First-principles data

At the PBEsol level, Na₃LaCl₆ (#148) shows a bulk modulus of 20 GPa.